HgZnCd3STe4 (P1); Stillinger-Weber (force field); mixing enthalpy with respect to I$\bar{4}$ HgZn$_4$STe$_4$ and I$\bar{4}$ HgCd$_4$STe$_4$ 4.038 meV/atom
HgZn$_2$Cd$_2$STe$_4$ (#5); PET-OMat-S+D3(BJ) (machine-learned potential); mixing enthalpy with respect to I$\bar{4}$ HgZn$_4$STe$_4$ and I$\bar{4}$ HgCd$_4$STe$_4$ 1.402 meV/atom